{"compound": "TaCl5 on Si(100)-(2×1) with each dimer atom capped by a single F", "system": "molecular adsorption, coverage 0.85 nm⁻²", "method": "ωB97M-V//r2SCAN+rVV10", "remark": "not checked against measurements", "adsorption energy (negative if bound) [eV]": -0.92}
{"compound": "W(CO)6 adsorbed on the α-cristobalite SiO2 (101) surface with 2.4 OSiMe3 nm⁻² and 2.4 OH nm⁻²", "system": "molecular adsorption, coverage 0.61 nm⁻²", "method": "ωB97M-V//r2SCAN+rVV10", "remark": "not checked against measurements; one of several forms of this termination", "adsorption energy (negative if bound) [eV]": -0.55}
{"compound": "octafluorocyclobutane adsorbed on Ru(0001), with a full layer of H in fcc hollows", "system": "molecular adsorption, coverage 0.99 nm⁻²", "method": "vdW-DF2", "remark": "not checked against measurements", "adsorption energy (negative if bound) [eV]": -0.33}
{"compound": "EtSH adsorbed on hydroxylated monoclinic HfO2(-111), with 2.3 terminal OH, 2.3 bridging OH and 2.3 H2O per nm²", "system": "coverage 0.76 per nm², intact", "method": "ωB97M-V//r2SCAN+rVV10", "remark": "not checked against measurements", "adsorption energy (negative if bound) [eV]": -0.96}